Simulation summary

Task: estimate the HSE06 on r²SCAN geometries result for an O atom (bonded to 3 In and 1 Zn; 3.69 Å from the defect) at interstitial H (charge -1; as a hydroxyl; nearest metals In at 2.6 Å, In at 2.7 Å, In at 2.9 Å, Ga at 3.1 Å and In at 3.3 Å) in amorphous InGaZnO4 with a low mass density of 5.53 g cm⁻³ (remark: such values missed their lab check; a learned potential made the glass; metals trap two of the electrons, and in HSE06 such forms are almost never as stable as charge +1).
Answer: quadrupole coupling C_Q of ¹⁷O 2.23 MHz